DFT results

Li2Al2Si3O10·2H2O (Fdd2); r2SCAN; average vibrational frequency of the lithium atoms: 284 cm⁻¹; average vibrational frequency of the aluminum atoms: 492 cm⁻¹; average vibrational frequency of the hydrogen atoms: 1685 cm⁻¹; average vibrational frequency of the silicon atoms: 603 cm⁻¹; average vibrational frequency of the oxygen atoms: 489 cm⁻¹
Cr2O3 (R-3c); r2SCAN+U; average vibrational frequency of the chromium atoms: 317 cm⁻¹; average vibrational frequency of the oxygen atoms: 501 cm⁻¹
PdZnTeO6 (P-31c); r2SCAN; average vibrational frequency of the zinc atoms: 141 cm⁻¹; average vibrational frequency of the palladium atoms: 278 cm⁻¹; average vibrational frequency of the tellurium atoms: 249 cm⁻¹; average vibrational frequency of the oxygen atoms: 481 cm⁻¹
Gd2NBr3 (P-1); r2SCAN+rVV10; average vibrational frequency of the gadolinium atoms: 122 cm⁻¹; average vibrational frequency of the nitrogen atoms: 486 cm⁻¹; average vibrational frequency of the bromine atoms: 106 cm⁻¹
CdSb2 (I4122); r2SCAN+rVV10; centroid of the phonon DOS: 103 cm⁻¹; first-moment Debye temperature: 198 K; largest phonon DOS gap: 0 cm⁻¹; vibrational energy at 0 K: 19.2 meV atom⁻¹; isochoric specific heat capacity (298 K): 0.205 J/(g K)
CuKO (I4/mmm); r2SCAN; average vibrational frequency of the potassium atoms: 131 cm⁻¹; average vibrational frequency of the copper atoms: 174 cm⁻¹; average vibrational frequency of the oxygen atoms: 410 cm⁻¹
Gd7O12 (R-3); r2SCAN; average vibrational frequency of the gadolinium atoms: 123 cm⁻¹; average vibrational frequency of the oxygen atoms: 343 cm⁻¹
CaVC2O6 (R-3); r2SCAN+U; average vibrational frequency of the calcium atoms: 211 cm⁻¹; average vibrational frequency of the vanadium atoms: 252 cm⁻¹; average vibrational frequency of the carbon atoms: 1014 cm⁻¹; average vibrational frequency of the oxygen atoms: 521 cm⁻¹
InSrAs (Pnma); r2SCAN+rVV10; centroid of the phonon DOS: 114 cm⁻¹; first-moment Debye temperature: 219 K; largest phonon DOS gap: 16 cm⁻¹; vibrational energy at 0 K: 21.2 meV atom⁻¹; isochoric specific heat capacity (298 K): 0.262 J/(g K)
TiSe2O6 (P21/c); r2SCAN; average vibrational frequency of the titanium atoms: 299 cm⁻¹; average vibrational frequency of the selenium atoms: 253 cm⁻¹; average vibrational frequency of the oxygen atoms: 424 cm⁻¹
PdF5 (C2/c); r2SCAN+rVV10; centroid of the phonon DOS: 316 cm⁻¹; first-moment Debye temperature: 607 K; largest phonon DOS gap: 51 cm⁻¹; vibrational energy at 0 K: 58.9 meV atom⁻¹; isochoric specific heat capacity (298 K): 0.593 J/(g K)
ZrS2 (P63mc); r2SCAN+rVV10; average vibrational frequency of the zirconium atoms: 153 cm⁻¹; average vibrational frequency of the sulfur atoms: 252 cm⁻¹